Relaxed structures from a DFT study of AlCl3 adsorbed on Al/Sc-terminated Al3Sc(111) precovered with 10.3 Sc per nm²

They can include metastable forms and reference structures, such as a clean host or a free molecule. Learned potentials proposed many of the starting structures, and made any amorphous part.

A slab (Al49Cl3Sc28), relaxed in rev-vdW-DF2 with the first 32 atoms held:
80
Lattice="11.5808 0 0 -5.7904 10.0292 0 0 0 30" pbc="T T F"
Sc 0 0 6
Al 2.895 0 6
Sc 5.79 0 6
Al 8.686 0 6
Al -1.448 2.507 6
Al 1.448 2.507 6
Al 4.343 2.507 6
Al 7.238 2.507 6
Sc -2.895 5.015 6
Al 0 5.015 6
Sc 2.895 5.015 6
Al 5.79 5.015 6
Al -4.343 7.522 6
Al -1.448 7.522 6
Al 1.448 7.522 6
Al 4.343 7.522 6
Al 1.448 0.836 8.364
Al 4.343 0.836 8.364
Al 7.238 0.836 8.364
Al 10.133 0.836 8.364
Sc 0 3.343 8.364
Al 2.895 3.343 8.364
Sc 5.79 3.343 8.364
Al 8.686 3.343 8.364
Al -1.448 5.85 8.364
Al 1.448 5.85 8.364
Al 4.343 5.85 8.364
Al 7.238 5.85 8.364
Sc -2.895 8.358 8.364
Al 0 8.358 8.364
Sc 2.895 8.358 8.364
Al 5.79 8.358 8.364
Al -0.009 1.686 10.732
Sc 2.883 1.674 10.745
Sc 8.678 1.672 10.745
Al -1.452 4.188 10.739
Al 1.44 4.178 10.748
Al 4.346 4.175 10.729
Al 7.237 4.18 10.746
Al -2.895 6.698 10.744
Sc 0.001 6.687 10.735
Al 2.897 6.695 10.745
Sc 5.79 6.692 10.742
Al -4.34 9.195 10.75
Al 4.328 9.193 10.74
Al 5.783 1.659 10.767
Al -1.444 9.2 10.762
Al 1.429 9.199 10.758
Sc 11.537 0.043 13.062
Al 4.374 2.522 13.089
Al 7.193 2.542 13.107
Al -1.416 2.572 13.066
Al 1.389 2.559 13.112
Sc -2.896 5.044 13.1
Al 0.018 4.982 13.117
Sc 2.929 5.008 13.064
Al 5.804 4.954 13.066
Al 1.494 7.519 13.109
Al -4.322 7.58 13.122
Al -1.5 7.552 13.074
Al 4.313 7.551 13.114
Al -2.936 9.976 13.108
Al 2.87 9.955 13.089
Sc -0.022 10.021 13.213
Sc 2.866 1.638 15.426
Sc 8.737 1.639 15.381
Sc 5.727 3.364 15.443
Sc 5.826 6.601 15.42
Sc -0.058 6.723 15.443
Sc -0.09 3.345 15.48
Sc -2.827 8.323 15.495
Sc 2.881 8.324 15.482
Sc 2.649 5.049 15.99
Sc -5.618 9.795 15.972
Sc 8.557 4.787 16.093
Sc 5.917 0.18 16.346
Cl 3.764 3.174 17.287
Cl 3.799 9.89 17.283
Al 7.466 2.83 17.708
Cl 6.35 0.923 18.688

A slab (Al49Cl3Sc28), relaxed in rev-vdW-DF2 with the first 32 atoms held:
80
Lattice="11.5808 0 0 -5.7904 10.0292 0 0 0 30" pbc="T T F"
Sc 0 0 6
Al 2.895 0 6
Sc 5.79 0 6
Al 8.686 0 6
Al -1.448 2.507 6
Al 1.448 2.507 6
Al 4.343 2.507 6
Al 7.238 2.507 6
Sc -2.895 5.015 6
Al 0 5.015 6
Sc 2.895 5.015 6
Al 5.79 5.015 6
Al -4.343 7.522 6
Al -1.448 7.522 6
Al 1.448 7.522 6
Al 4.343 7.522 6
Al 1.448 0.836 8.364
Al 4.343 0.836 8.364
Al 7.238 0.836 8.364
Al 10.133 0.836 8.364
Sc 0 3.343 8.364
Al 2.895 3.343 8.364
Sc 5.79 3.343 8.364
Al 8.686 3.343 8.364
Al -1.448 5.85 8.364
Al 1.448 5.85 8.364
Al 4.343 5.85 8.364
Al 7.238 5.85 8.364
Sc -2.895 8.358 8.364
Al 0 8.358 8.364
Sc 2.895 8.358 8.364
Al 5.79 8.358 8.364
Sc 2.889 1.675 10.743
Sc 8.681 1.677 10.719
Al -1.444 4.177 10.74
Al 7.224 4.176 10.741
Al -2.9 6.7 10.741
Sc -0.007 6.687 10.719
Sc 5.788 6.687 10.717
Al -0.013 1.655 10.757
Al 5.794 1.655 10.756
Al 1.455 4.199 10.757
Al 4.324 4.201 10.752
Al 2.891 6.685 10.788
Al -4.371 9.199 10.752
Al -1.432 9.199 10.756
Al 1.437 9.199 10.783
Al 4.342 9.197 10.788
Al 1.332 2.574 12.994
Al 4.444 2.578 12.993
Al -2.906 9.907 12.993
Al -1.434 2.549 13.086
Al 7.21 2.544 13.083
Al -0.029 4.982 13.086
Al 5.8 4.985 13.088
Sc 8.675 5.021 13.066
Al -4.312 7.528 13.088
Al -1.493 7.528 13.083
Al 1.477 7.549 13.095
Al 4.301 7.546 13.094
Al 2.886 9.99 13.095
Sc 0.001 0.015 13.305
Sc 5.767 0.013 13.306
Sc 2.883 5.006 13.305
Sc 2.892 1.673 15.087
Sc 8.68 1.662 15.422
Sc 0.006 6.696 15.422
Sc 5.775 6.695 15.427
Sc 0.032 3.324 15.456
Sc 5.752 3.321 15.453
Sc -2.895 8.402 15.453
Sc 2.892 8.36 15.453
Sc 8.679 5.019 16.038
Sc 0.444 0.251 16.572
Sc 5.351 0.254 16.577
Sc 2.899 4.505 16.572
Al 2.895 1.671 17.736
Cl 1.101 0.642 18.933
Cl 4.682 0.637 18.936
Cl 2.896 3.741 18.934

A slab (Al49Cl3Sc28), relaxed in rev-vdW-DF2 with the first 32 atoms held:
80
Lattice="11.5808 0 0 -5.7904 10.0292 0 0 0 30" pbc="T T F"
Sc 0 0 6
Al 2.895 0 6
Sc 5.79 0 6
Al 8.686 0 6
Al -1.448 2.507 6
Al 1.448 2.507 6
Al 4.343 2.507 6
Al 7.238 2.507 6
Sc -2.895 5.015 6
Al 0 5.015 6
Sc 2.895 5.015 6
Al 5.79 5.015 6
Al -4.343 7.522 6
Al -1.448 7.522 6
Al 1.448 7.522 6
Al 4.343 7.522 6
Al 1.448 0.836 8.364
Al 4.343 0.836 8.364
Al 7.238 0.836 8.364
Al 10.133 0.836 8.364
Sc 0 3.343 8.364
Al 2.895 3.343 8.364
Sc 5.79 3.343 8.364
Al 8.686 3.343 8.364
Al -1.448 5.85 8.364
Al 1.448 5.85 8.364
Al 4.343 5.85 8.364
Al 7.238 5.85 8.364
Sc -2.895 8.358 8.364
Al 0 8.358 8.364
Sc 2.895 8.358 8.364
Al 5.79 8.358 8.364
Al -0.006 1.679 10.747
Sc 2.884 1.672 10.732
Sc 8.68 1.67 10.721
Al -1.471 4.184 10.747
Sc 0 6.695 10.739
Al 2.904 6.672 10.747
Sc 5.791 6.688 10.733
Al -1.45 9.213 10.745
Al 1.433 9.21 10.743
Al 4.337 9.191 10.74
Al 5.782 1.669 10.77
Al 1.46 4.18 10.754
Al 4.338 4.183 10.77
Al 7.243 4.182 10.785
Al -2.906 6.667 10.756
Al -4.341 9.191 10.754
Al 0.008 4.914 12.995
Al -1.561 7.587 12.982
Al 1.548 7.592 13.013
Sc 11.561 0.003 13.098
Al -1.419 2.517 13.071
Al 1.38 2.534 13.097
Al 4.372 2.536 13.088
Al 7.194 2.523 13.094
Al 5.802 4.96 13.107
Al -4.313 7.561 13.116
Al 4.309 7.56 13.068
Al -2.936 10.006 13.123
Al 2.887 9.99 13.078
Sc 2.901 5.029 13.23
Sc -0.035 10.025 13.201
Sc -2.875 5.017 13.282
Sc -0.022 6.711 15.101
Sc 8.692 1.648 15.412
Sc 2.869 1.769 15.431
Sc -0.118 3.439 15.448
Sc 5.741 6.684 15.409
Sc 5.78 3.289 15.456
Sc -2.789 8.303 15.466
Sc 2.921 8.351 15.456
Sc 5.779 10.014 16.072
Sc 0.15 9.687 16.244
Sc 2.394 5.211 16.295
Sc -2.766 5.203 16.527
Cl 2.279 0.024 17.29
Cl 6.293 4.982 17.319
Al -0.447 6.724 17.622
Cl -2.127 5.779 18.949

A slab (Al49Cl3Sc28), relaxed in rev-vdW-DF2 with the first 32 atoms held:
80
Lattice="11.5808 0 0 -5.7904 10.0292 0 0 0 30" pbc="T T F"
Sc 0 0 6
Al 2.895 0 6
Sc 5.79 0 6
Al 8.686 0 6
Al -1.448 2.507 6
Al 1.448 2.507 6
Al 4.343 2.507 6
Al 7.238 2.507 6
Sc -2.895 5.015 6
Al 0 5.015 6
Sc 2.895 5.015 6
Al 5.79 5.015 6
Al -4.343 7.522 6
Al -1.448 7.522 6
Al 1.448 7.522 6
Al 4.343 7.522 6
Al 1.448 0.836 8.364
Al 4.343 0.836 8.364
Al 7.238 0.836 8.364
Al 10.133 0.836 8.364
Sc 0 3.343 8.364
Al 2.895 3.343 8.364
Sc 5.79 3.343 8.364
Al 8.686 3.343 8.364
Al -1.448 5.85 8.364
Al 1.448 5.85 8.364
Al 4.343 5.85 8.364
Al 7.238 5.85 8.364
Sc -2.895 8.358 8.364
Al 0 8.358 8.364
Sc 2.895 8.358 8.364
Al 5.79 8.358 8.364
Sc 2.893 1.676 10.737
Sc 8.683 1.683 10.72
Al 7.229 4.175 10.745
Sc -0.022 6.681 10.731
Al 2.89 6.664 10.741
Sc 5.793 6.684 10.716
Al 1.427 9.202 10.727
Al 4.358 9.214 10.745
Al 0.003 1.673 10.77
Al 5.783 1.672 10.759
Al -1.445 4.179 10.757
Al 1.451 4.185 10.78
Al 4.325 4.184 10.763
Al -2.904 6.698 10.75
Al -4.359 9.211 10.766
Al -1.458 9.195 10.757
Al 1.465 7.54 12.991
Al 4.327 7.557 13.002
Al 2.88 10.009 13.022
Al 4.398 2.533 13.096
Al 7.207 2.517 13.104
Al -1.424 2.562 13.095
Al 1.417 2.551 13.101
Al 5.796 4.946 13.059
Al -0.02 4.972 13.134
Sc 8.661 5.032 13.099
Al -1.516 7.539 13.113
Al -4.324 7.555 13.09
Al -2.91 9.969 13.096
Sc -0.019 10.007 13.147
Sc -0.014 0.039 13.237
Sc 2.903 5.043 13.256
Sc 2.874 8.325 15.218
Sc 8.731 1.614 15.446
Sc 2.942 1.65 15.405
Sc 5.728 6.624 15.385
Sc 0.086 6.76 15.428
Sc 0.006 3.263 15.472
Sc 5.824 3.358 15.463
Sc -2.97 8.361 15.481
Sc 6.109 0.015 16.145
Sc 8.744 4.906 16.067
Sc 5.405 9.676 16.299
Sc 2.833 5.311 16.37
Cl 1.854 3.097 17.312
Cl -1.786 6.922 17.292
Al 2.579 8.254 17.757
Cl 2.361 8.161 19.899

A slab (Al49Cl3Sc28, net moment 0.2 μB), relaxed in rev-vdW-DF2 with the first 32 atoms held:
80
Lattice="11.5808 0 0 -5.7904 10.0292 0 0 0 30" pbc="T T F"
Sc 0 0 6
Al 2.895 0 6
Sc 5.79 0 6
Al 8.686 0 6
Al -1.448 2.507 6
Al 1.448 2.507 6
Al 4.343 2.507 6
Al 7.238 2.507 6
Sc -2.895 5.015 6
Al 0 5.015 6
Sc 2.895 5.015 6
Al 5.79 5.015 6
Al -4.343 7.522 6
Al -1.448 7.522 6
Al 1.448 7.522 6
Al 4.343 7.522 6
Al 1.448 0.836 8.364
Al 4.343 0.836 8.364
Al 7.238 0.836 8.364
Al 10.133 0.836 8.364
Sc 0 3.343 8.364
Al 2.895 3.343 8.364
Sc 5.79 3.343 8.364
Al 8.686 3.343 8.364
Al -1.448 5.85 8.364
Al 1.448 5.85 8.364
Al 4.343 5.85 8.364
Al 7.238 5.85 8.364
Sc -2.895 8.358 8.364
Al 0 8.358 8.364
Sc 2.895 8.358 8.364
Al 5.79 8.358 8.364
Sc 2.895 1.676 10.726
Sc 8.677 1.671 10.729
Sc -0.007 6.688 10.721
Sc 5.788 6.695 10.738
Al -4.351 9.212 10.739
Al -1.454 9.194 10.743
Al 1.443 9.193 10.741
Al 4.343 9.209 10.745
Al -0.004 1.675 10.769
Al 5.787 1.686 10.754
Al -1.461 4.184 10.779
Al 1.447 4.186 10.783
Al 4.317 4.186 10.756
Al 7.253 4.183 10.758
Al -2.89 6.665 10.755
Al 2.88 6.67 10.751
Al 5.776 4.917 12.993
Al -4.233 7.587 12.998
Al 4.232 7.585 12.987
Sc 5.784 0.006 13.093
Al -1.406 2.527 13.089
Al 1.4 2.538 13.084
Al 4.383 2.528 13.116
Al 7.193 2.51 13.107
Al -0.016 4.97 13.098
Al -1.48 7.551 13.091
Al 1.456 7.556 13.082
Al -2.881 9.996 13.076
Al 2.873 9.978 13.084
Sc 5.79 10.015 13.199
Sc 2.89 5.039 13.284
Sc 8.656 5.006 13.292
Sc 5.787 6.721 15.102
Sc 8.743 1.631 15.414
Sc 2.839 1.662 15.412
Sc -0.007 6.667 15.433
Sc 2.908 8.283 15.445
Sc 0.002 3.337 15.466
Sc 5.811 3.477 15.451
Sc -2.918 8.377 15.455
Sc -0.039 10.009 16.074
Sc 5.768 9.705 16.271
Sc 3.198 5.092 16.514
Sc 8.446 5.32 16.503
Cl 6.931 1.947 17.27
Al 5.793 6.142 17.623
Cl 4.036 5.143 18.891
Cl 7.655 5.35 18.895

A slab (Al48Sc28), relaxed in rev-vdW-DF2 with the first 32 atoms held:
76
Lattice="11.5808 0 0 -5.7904 10.0292 0 0 0 30" pbc="T T F"
Sc 0 0 6
Al 2.895 0 6
Sc 5.79 0 6
Al 8.686 0 6
Al -1.448 2.507 6
Al 1.448 2.507 6
Al 4.343 2.507 6
Al 7.238 2.507 6
Sc -2.895 5.015 6
Al 0 5.015 6
Sc 2.895 5.015 6
Al 5.79 5.015 6
Al -4.343 7.522 6
Al -1.448 7.522 6
Al 1.448 7.522 6
Al 4.343 7.522 6
Al 1.448 0.836 8.364
Al 4.343 0.836 8.364
Al 7.238 0.836 8.364
Al 10.133 0.836 8.364
Sc 0 3.343 8.364
Al 2.895 3.343 8.364
Sc 5.79 3.343 8.364
Al 8.686 3.343 8.364
Al -1.448 5.85 8.364
Al 1.448 5.85 8.364
Al 4.343 5.85 8.364
Al 7.238 5.85 8.364
Sc -2.895 8.358 8.364
Al 0 8.358 8.364
Sc 2.895 8.358 8.364
Al 5.79 8.358 8.364
Al -0.005 1.677 10.743
Sc 2.89 1.674 10.748
Al 5.785 1.677 10.743
Sc 8.681 1.674 10.748
Al -1.451 4.181 10.742
Al 1.44 4.18 10.743
Al 4.339 4.181 10.741
Al 7.231 4.18 10.743
Al -2.9 6.692 10.743
Sc -0.005 6.689 10.748
Al 2.89 6.692 10.743
Sc 5.786 6.689 10.748
Al -4.346 9.195 10.741
Al -1.455 9.195 10.743
Al 1.444 9.195 10.742
Al 4.335 9.195 10.743
Sc 5.775 0.009 13.071
Sc 11.568 0.008 13.071
Al -1.411 2.543 13.104
Al 1.395 2.538 13.103
Al 4.38 2.543 13.104
Al 7.185 2.538 13.103
Al -0.012 4.965 13.104
Sc 2.882 5.022 13.072
Al 5.778 4.965 13.104
Sc 8.672 5.022 13.072
Al -4.306 7.557 13.105
Al -1.5 7.553 13.103
Al 1.484 7.558 13.106
Al 4.289 7.553 13.103
Al -2.908 9.979 13.104
Al 2.882 9.979 13.106
Sc 2.895 1.672 15.439
Sc 8.684 1.672 15.438
Sc -0.001 6.687 15.438
Sc 5.788 6.688 15.438
Sc -0.003 3.345 15.497
Sc 5.786 3.345 15.497
Sc -2.899 8.36 15.497
Sc 2.892 8.36 15.498
Sc 0.008 0 16.03
Sc -2.893 5.013 16.03
Sc 2.899 5.008 16.03
Sc 0.003 10.027 16.029
